First-principles data

According to HSE06, monoclinic GaBi3SeTe5 [Pm] has a calculated smallest direct gap of 0.989 eV and a hole mass (harmonic mean over directions) of 0.354 m_e. At the LC-ωPBE level, trigonal GaAlBAs3 [P3m1] ((0001) biaxial strain, ε = +3%) shows a calculated smallest direct gap of 5.397 eV. At the RS-DDH level, tetragonal K2TlVSe4 [I-42m] (P = 1.5 GPa) shows a calculated smallest direct gap of 2.329 eV. At the r2SCAN level, Cs2MgBrClI2 [Immm] shows a calculated smallest direct gap of 3.980 eV.